DFT results

With DFT (PBEsol), we obtain for PbBPO₅ [P3₁21, trigonal] (ε_biax = +2.4% in the (10-10) plane, all other strains zero) a computed energy band gap of 4.17 eV. Calculations on RbTe [Pbam] (+2.4% uniaxial strain along [100]) with GW (G₀W₀@PBE) yield a computed energy band gap of 2.13 eV. Calculations on Ba₂CdN₂ [I4/mmm, tetragonal] with HSE06@PBE yield a computed energy band gap of 1.14 eV. Calculations on W₅S₆ [P-31c, trigonal] (constrained to the Cr₅S₆ lattice) with hybrid DFT (HSE06) yield a computed energy band gap of 0.00 eV.